a-InGaZnO4 at a low density of 5.53 g/cm³, O atom (bonded to 2 Ga and 1 Zn; 3.80 Å from the defect) at interstitial H (charge +1; as a hydroxyl; nearest metals Ga at 2.4 Å, In at 2.7 Å, Ga at 2.8 Å, Zn at 2.9 Å and Ga at 2.9 Å) | r2SCAN meta-GGA (remark: not checked against measurements; a learned potential made the glass; without the cell's charged background, about 0.2 eV higher per unit of positive charge; with the core hole its sign may differ) | initial-state ΔBE(O 1s) vs. the O mean in the defect-free film: -0.34 eV | initial-state contribution to the O 1s binding energy shift, referenced to the same atom with no defect present: 0.05 eV